Calculated properties

Sr2Pd3CuAs4 (P-4m2, #115) by r²SCAN => bulk modulus 92 GPa
BaSrPt2 (P-6m2, #187) by r²SCAN => bulk modulus 58 GPa
C8H8FNO (Cc, #9) by r2SCAN+rVV10 => bulk modulus 13 GPa
Mg2AuAl3 (P63/mmc, #194) by r²SCAN => bulk modulus 87 GPa
Mg2AlSi2 (P4/mbm) by r²SCAN => bulk modulus 75 GPa
Mg5Rh6Sb (Immm, #71) by r²SCAN => bulk modulus 140 GPa
praseodymium oxytelluride (I4/mmm, #139) by r²SCAN => bulk modulus 76 GPa
SrCu(OH)4·H2O (P2/c, #13) by r²SCAN => bulk modulus 42 GPa